Simulation summary

AgBeF3 (Cmc2_1)
functional: r²SCAN+rVV10
density: 4.93 g/cc
decomposition energy (negative if stable): 32 meV per atom
cohesive energy: 4.50 eV per atom

Cu4TiSe4 (P-43m), temperature: 300
functional: Boltzmann equation in PET-MAD, on a structure that the potential relaxed and DFT didn't
κC/(κP + κC) at 300 K (phonon BTE, ML potential): 3 %
fraction of the scattering of heat-carrying phonons arising from four-phonon (4ph) processes at 300 K in a Boltzmann transport calculation with a machine learning interatomic potential (MLIP): 16 %
cutoff MFP giving half of the total lattice thermal conductivity at 300 K by the BTE with a machine-learned force field: 95.0 nm
κL along a at 300 K (MLIP, BTE): 3.13 W/(m·K)
MLIP-based phonon thermal conductivity in the b direction at 300 K from Boltzmann transport theory: 3.13 W/(m·K)
MLIP-based BTE lattice thermal conductivity along c at 300 K: 3.13 W/(m·K)

yavapaiite-type BaHf(PO4)2
functional: r²SCAN
remark: without LO-TO splitting
highest optical phonon frequency at Γ: 1197 1/cm

CsCl-type RuSi (Pm-3m)
functional: r²SCAN
atomic volume: 12.4 Å³/atom

Cd(OH)Cl (P6_3mc)
functional: at 0 K, r²SCAN+rVV10
max. clamped EO coefficient rij: 5.77 pm/V
max. n³r^S: 33.8 pm/V
constant-strain n³r normalised by the permittivity along the field for the most favourable direction: 5.65 pm/V

Pt3Al (R-3c)
functional: r²SCAN
atomic volume: 14.7 Å³/atom

BaPb2As2 (R-3m)
functional: rev-vdW-DF2
magnetic moment: 0.00 Bohr magnetons per atom

BaSb3 (Pm-3m)
functional: r²SCAN+rVV10
ħω_p (minimum over directions): 6.51 eV
largest principal value of the plasma frequency tensor: 6.51 eV
√⟨v_F²⟩: 9.94 10⁵ m/s
resistivity–mean free path product: 12.3 10⁻¹⁶ Ω m²
resistivity–mean free path product along the most favorable axis: 12.3 10⁻¹⁶ Ω m²
ρλ figure of merit along the least favorable axis: 12.3 10⁻¹⁶ Ω m²

LaBiI2Cl (P-3m1)
functional: r²SCAN
ΔEf: -1.55 eV per atom

CsYTe2 (R-3m)
functional: r²SCAN
r2SCAN electronic dielectric constant: 5.81

Ta4NiSi (P4/nbm)
functional: a sum over the Fermi surface (r²SCAN on LDA's structure, without spin-orbit coupling)
ρλ figure of merit along the least favorable axis: 26.3 10⁻¹⁶ Ω m²
current spin polarization (I_maj − I_min)/(I_maj + I_min): 0.0 %

BaHgGe2Se6 (P1)
functional: r²SCAN
density: 5.54 g/cc
decomposition energy (negative if stable): 14 meV per atom
cohesive energy: 3.30 eV per atom